charge-compensated Al/Sc co-doped polar orthorhombic Hf$_{0.5}$Zr$_{0.5}$O$_{2}$ (Pca2_1) with Al on 3.12% and Sc on 3.12% of cation sites and vacancies on 1.56% of O sites, 0 GPa, Hf$_{15}$Zr$_{15}$AlScO$_{63}$ quasirandom supercell, single configuration, single domain, 1-axis on the long axis, 3-axis on the polarization vector as defined from cubic fluorite by r2SCAN+rVV10 → clamped-ion piezoelectric constant e33 0.59 C/m², ionic contribution to the piezoelectric coefficient e33 -2.05 C/m², clamped-ion elastic stiffness constant c33 439 GPa
neutral Cu atom interacting with a neutral Sr atom in vacuum, lowest electronic state found, unrestricted calculation by scalar-relativistic r2SCAN → net number of unpaired electrons at 0.25 Å 1, net number of unpaired electrons at 0.3 Å 1, net number of unpaired electrons at 0.35 Å 1, net number of unpaired electrons at 0.4 Å 1, net number of unpaired electrons at 0.45 Å 1, net number of unpaired electrons at 0.5 Å 1
hydrogenated a-SiCN containing 39 atom % H (Si$_{36}$N$_{22}$C$_{28}$H$_{54}$ supercell), reaction Si-H + HBr → Si-Br + H2 of one molecule with one Si-H bond, at one 1.47 Å bond picked as typical, with the attacked Si bonded to 1 H and 3 N, and the leaving H to 1 Si, before the molecule comes by r2SCAN+rVV10 (remark: the glass is a bond-switching model) → Bader charge on Si at the site of attack 2.98 e, Bader charge q(H) of the leaving atom -0.66 e
gaseous AlO(OH), name: hydroxooxoaluminium by ωB97M-V//ωB97X-D3(BJ) (remark: not checked against measurements) → vertical ionization energy 9.89 eV, adiabatic ionisation potential (AIP) 9.60 eV, EA (vertical) 0.71 eV, adiabatic electron affinity 1.15 eV, negative-ion vertical detachment energy 2.02 eV
amorphous gallium zinc oxide with an atomic Ga:Zn ratio of 5:1, Ga atom (bonded to 4 O at 1.77 to 1.88 Å) (the higher in coupling of 2 such), quenched, defect-free, sample ID 2 by r2SCAN meta-GGA (remark: such values missed their lab check; a learned potential made the glass) → NQCC C_Q for Ga-71 -20.5 MHz, EFG tensor asymmetry 0.76
gaseous IrCp(C2H4)(CO)⁺, doublet, cation of: carbonyl(cyclopentadienyl)(ethylene)iridium by ωB97X-D3(BJ) → Hirshfeld spin population on the ethylene ligand 0.12, Hirshfeld spin population on the carbonyl ligand 0.09
reaction Mo((CH3)3CN)2Cl2* + Zn* → Mo((CH3)3CN)2Cl* + ZnCl* on Mo(110) by RPBE//rev-vdW-DF2 (remark: the top lies below the separated reactants or products) → activation barrier from reactants adsorbed at infinite separation 0.39 eV
Ta in place of one W atom in the top plane of the W(100) surface by rev-vdW-DF2 (remark: a whole plane shifted sideways, so it may depend on the slab's size) → height h of Ta above the top atoms of the bare surface 0.11 Å, off-centre displacement of the tantalum atom 0.47 Å, distance between Ta and the closest W atom 2.60 Å, QTAIM charge of Ta 0.47 e, Δr$_{max}$ (host atoms) 0.51 Å
first transition state in the aqueous cleavage of the Sn-O bond of Sn(OH)3-OSn(OH)2CH3 (a cluster model of a tin-oxo resist) by H3PO4, 3 further explicit waters, etchant at 1 mol/L, a path on which the metal first binds the new group; at this point: Sn-O forms by B3LYP-D4/C-PCM → interatomic distance r(Sn-O) for the bond to the departing group 2.205 Å, abs(ν$_{imag}$) 48 cm⁻¹, internuclear distance of the nascent Sn–O bond 3.067 Å, ∠(forming bond, bond to LG) 57 degrees
bare Ru(0001), reaction AlMe3 → AlMe2* + Me* (AlMe3 = trimethylaluminium) at a full inhibitor layer of aniline (bound by aniline → C6H6N* + ½ H2; 1.9 per nm²), 1.57 nm² cell, gas at 10 Pa by transition-state theory on rev-vdW-DF2//r2SCAN+rVV10 (remark: not checked against measurements; the product can fall back, so it assumes a further step that takes 1 s; with estimated vibrations) → lg(r$_{net}$ / s⁻¹) per site, competing pathways excluded, T = 150 °C 2.7, lg(r$_{net}$ / s⁻¹) per site, competing pathways excluded, T = 250 °C -0.6, lg(r$_{net}$ / s⁻¹) per site, competing pathways excluded, T = 350 °C -2.7
HfSiO4 [I41/amd], La on Hf's site, in its lowest form at each charge by DD-r2SCAN (remark: not checked against measurements) → Ω$_{rel}$ at q = 0 18.6 Å³
orthorhombic Pca2₁ ZrO$_{2}$, lattice-matched to the polar phase's (111) plane under +2% biaxial strain, in its own preferred orientation by energy by DFT (PBEsol) (remark: not checked against measurements) → total energy relative to the ferroelectric orthorhombic (Pca2_1) film 0.0 meV per formula unit
Mo on the Ti site at the (011) twin boundary in C54 TiSi$_{2}$, 1.13 nm² of boundary area per solute atom, cell axes in order of increasing length a, b, c by DFT (PBEsol) (remark: not checked against measurements) → segregation energy at the most stable site, relative to a substitutional site in bulk TiSi$_{2}$ (negative = favorable segregation) 0.07 eV
cubic perovskite CsHgCl$_{3}$, r²SCAN geometry by PBEsol + Boltzmann transport with a constant relaxation time (remark: the same calculation in r2SCAN missed its lab check on Hall coefficients for a constant mean free path; without dispersion, so weakly bound layers or chains may lie too far apart; its Fermi surface is small, so slight doping could change this greatly; it has a gap, or nearly one, in some functional, so may be no metal; may not be converged) → weak-field ordinary Hall coefficient at 295 K -164 ×10⁻¹⁰ m³/C
unsupported 4-cation-layer slab model of the rutile (P42/mnm) GeO$_{2}$ (101) surface, adsorbate-free by r2SCAN+rVV10 (remark: not checked against measurements; the k-mesh can miss a band edge) → mean ionization potential (IP) of the top and bottom surfaces 7.79 eV, electron affinity averaged over both surfaces 5.62 eV, calculated energy gap (counting any surface states) 2.17 eV
wurtzite AlN with Hf on 6.25% of the cation sites and compensating vacancies on 2.08% of the cation sites, stress-free, one quasi-random Al44Hf3N48 cell by HSE06 hybrid DFT (remark: the same calculation in r2SCAN+rVV10 missed its lab check) → k$_{t}$^2 9.5 %
beta-Ga$_{2}$O$_{3}$ [C2/m, no. 12], O-site C (C$_\text{O}$), most stable geometry for each charge state by HSE06 hybrid DFT (remark: not checked against measurements) → acceptor level (0/-) above E$_{v}$ 3.70 eV, pressure coefficient of ε(0/-1) − E$_{V}$ 2 meV/GPa, rate of change with pressure of E$_{C}$ − E$_{T}$ for the (0/-1) level 44 meV/GPa
wurtzite ZnO [P63mc], Cd on Zn's site, charge 0, atom: O with 3 Zn at 1.95 to 1.96 Å and 1 Cd at 2.16 Å, 2.2 Å from the defect by PBEsol ΔSCF on r2SCAN geometries (remark: such values missed their lab check) → O 1s core-level shift relative to the perfect crystal -0.18 eV
neutral Br atom interacting with a neutral I atom in vacuum, energies in the center-of-mass system, collision at zero impact parameter, lowest state found by scalar-relativistic MP2 (remark: not checked against measurements) → closest-approach distance at 1 eV 1.982 Å, closest-approach distance at 3 eV 1.896 Å, closest-approach distance at 10 eV 1.725 Å, closest-approach distance at 30 eV 1.501 Å, closest-approach distance at 100 eV 1.206 Å, closest-approach distance at 300 eV 0.936 Å
Si(110) surface with all other surface sites capped by H, reaction CH3* + H* → CH4(g) (recombinative desorption) at two top atoms that surface each other across a trough (Si-CH3 and Si-H), in-plane supercell area 1.25 nm² by transition-state theory on HSE06-D3(BJ)//r2SCAN+rVV10 with a CCSD(T) cluster correction (remark: r2SCAN+rVV10 missed its lab check on barriers) → decadic logarithm of the kinetic constant in 1/s from the starting configuration of the reaction path at 400 °C -10.9, decadic logarithm of the kinetic constant in 1/s from the starting configuration of the reaction path at 600 °C -5.3, decadic logarithm of the kinetic constant in 1/s from the starting configuration of the reaction path at 800 °C -1.8, decadic logarithm of the kinetic constant in 1/s from the starting configuration of the reaction path at 1000 °C 0.6
added Ru atom in a-Nb$_{2}$O$_{5}$, in charge state +4, E$_{F}$ = (E$_{VBM}$ + E$_{CBM}$)/2, averaged over the most favourable site per cell by DD-PBE0 on r2SCAN geometries (remark: not checked against measurements; a learned potential made the glass; the glass settled further in some cells) → incorporation energy relative to an isolated Ru atom -6.38 eV
amorphous In-Ga-Zn oxide (In:Ga:Zn = 4:1:1), O atom (bonded to 3 In; to 3 In and 1 Zn without the defect; 3.50 Å from the defect) at interstitial H (charge -1; as a hydroxyl; nearest metals In at 2.3 Å, Zn at 2.4 Å, In at 2.6 Å, In at 2.7 Å and In at 3.4 Å) by HSE06 on r2SCAN geometries (remark: such values missed their lab check; a learned potential made the glass; it may ionize in a larger cell; metals trap two of the electrons, and in HSE06 such forms are almost never as stable as charge +1; includes a lasting rearrangement of the glass) → ¹⁷O quadrupole coupling C_Q (eQV_zz/h) 4.83 MHz
clean tantalum (110) surface, ordered monolayer of the phosphonic acid C10H6F17O3P (R-PO(OH)2 → RPO3H* + ½ H2, R = 1H,1H,2H,2H-perfluorodecyl), 2.61 molecules per square nanometre, with 1 in the computational cell by rev-vdW-DF2 (remark: this kind of calculation missed its lab check; such tilts were far too large) → off-normal tilt of the molecular chains 50 degrees
gaseous LuMe2⁻, singlet, anion of: dimethyllutetium by ωB97X-D3(BJ) → Lu–C interatomic distance (central atom to ligand) 2.330 Å, angle C-Lu-C 111 degrees